First-principles data

| crystal | space group | case | functional | remark | result |
|---|---|---|---|---|---|
| CdIn₂S₄ | I4̄2m, #121 | shear strain of +4.5% between the [001] and [100] directions | PBEsol | - | total energy per atom referenced to zero strain 3.320 meV/atom; tangential stress 0.951 GPa |
| PtNi₄ | I4/m, #87 | -4.5% [110] uniaxial strain, lateral dimensions fixed | SevenNet-0 (machine-learned potential) | - | total energy per atom referenced to zero strain 26.34 meV/atom; uniaxial stress σ (positive in tension) -16.89 GPa |
| GeSe₂ | I4̄2d, #122 | (110)-plane biaxial strain: +1.5% | rVV10 | doubtful: it relaxed to a cell whose proportions differ from the given one's by over 8% | total energy per atom referenced to zero strain 1.704 meV/atom; avg. in-plane stress (+ = tension) 0.671 GPa |
| KNa2P | Pmmn | +1.5% biaxial strain in the (001) plane | WC | - | total energy per atom referenced to zero strain 1.226 meV/atom; avg. in-plane stress (+ = tension) 0.463 GPa |
| CsRbNaAlH6 | F-43m | +1% biaxial strain in the (001) plane | PET-MAD-S 1.6 (machine-learned potential) | - | total energy per atom referenced to zero strain 0.399 meV/atom; avg. in-plane stress (+ = tension) 0.419 GPa |
| RbNaS | P4/nmm, #129 | -1% [001] uniaxial strain | PBEsol+D3(BJ) | - | total energy per atom referenced to zero strain 0.298 meV/atom; uniaxial stress σ (positive in tension) -0.292 GPa |
| Pb₂SeTe | P4/nmm, #129 | (001)-plane biaxial strain: +2.4% | HSE06 | doubtful | total energy per atom referenced to zero strain 13.35 meV/atom |
| Cd₃ZnSe₃Te | Cm, #8 | -0.75% [100] uniaxial strain | PBEsol | - | total energy per atom referenced to zero strain 0.237 meV/atom; uniaxial stress σ (positive in tension) -0.360 GPa |
| Be₂Zn₂TeSe₃ | Pm, #6 | +2% biaxial strain parallel to (100), zero out-of-plane strain | optB88-vdW | - | total energy per atom referenced to zero strain 7.717 meV/atom; avg. in-plane stress (+ = tension) 2.733 GPa |
| epsilon-Au₃In | - | -3% [001] uniaxial strain | optB88-vdW | doubtful | total energy per atom referenced to zero strain 3.495 meV/atom |
| InGaPSb | Pmm2, #25 | +3% [100] uniaxial strain | PBEsol+D3(BJ) | - | total energy per atom referenced to zero strain 5.241 meV/atom; uniaxial stress σ (positive in tension) 2.139 GPa |
| hexagonal MoTe₂ | - | +2% biaxial strain parallel to (0001), zero out-of-plane strain | r²SCAN+rVV10 | - | total energy per atom referenced to zero strain 9.485 meV/atom; avg. in-plane stress (+ = tension) 2.974 GPa |
| LaCoH₆ | R3̄m, #166 | -1.5% biaxial strain parallel to (0001), zero out-of-plane strain | MS2 | - | total energy per atom referenced to zero strain 2.745 meV/atom; avg. in-plane stress (+ = tension) -3.383 GPa |
| ZrPtSn | F4̄3m, #216 | -3% [001] uniaxial strain | PBEsol | - | total energy per atom referenced to zero strain 10.29 meV/atom; uniaxial stress σ (positive in tension) -5.132 GPa |
| hexagonal ZnTe | P6₃mc, #186 | (0001)-plane biaxial strain: -1.2% | PET-OMat-S (machine-learned potential) | - | total energy per atom referenced to zero strain 2.591 meV/atom; avg. in-plane stress (+ = tension) -1.206 GPa |
| CsCdTlCl₆ | P312, #149 | (0001)-plane biaxial strain: +0.75% | MACE-MPA-0 (machine-learned potential) | - | total energy per atom referenced to zero strain 0.393 meV/atom; avg. in-plane stress (+ = tension) 0.224 GPa |